First-principles data

Task: estimate the PBEsol result for Co4InNi (P-6m2).
Answer: bulk modulus B 179 GPa

Task: estimate the r²SCAN result for Li2Nb2SeTe3 (P3m1) (at 4 GPa).
Answer: bulk modulus B 75 GPa

Task: estimate the PET-OMat-S (machine-learned potential) result for Ba2Ca2LiZn (Amm2).
Answer: bulk modulus B 14 GPa

Task: estimate the MACE-MPA-0 (machine-learned potential) result for Pd3Co3Ni (I4mm).
Answer: bulk modulus B 182 GPa

Q: What does PBEsol give for Hg5S2Te3 (I-4m2)?
A: The bulk modulus B is 48 GPa.

Task: estimate the HSE06 result for ScSb (P63/mmc) (started as wurtzite).
Answer: bulk modulus B 53 GPa
In the lab, ScSb (Fm-3m) shows a bulk modulus of 58 GPa.

Q: What does PET-OMat-S (machine-learned potential) give for Nb3W5 (Im-3m)?
A: The bulk modulus B is 246 GPa.

Task: estimate the HSE06 result for MgBeMn2Te4 (R3m) (remark: not the ground state).
Answer: bulk modulus B 42 GPa